Computed values

Sc2Se3 (Fddd), substitutional silicon on the selenium site (SiSe) (site 1 of 2), 1 in 24 by r2SCAN meta-GGA => a-axis length 7.734 Å, b-axis lattice constant 10.93 Å, unit cell dimension c 23.08 Å, ⟨dNN⟩ (dopant site, 4-fold coordination) 2.798 Å, change in average atomic volume 0.158 %
La2Rh3Au (R-3m) by r2SCAN meta-GGA => a-axis length 5.538 Å, unit cell dimension c 13.18 Å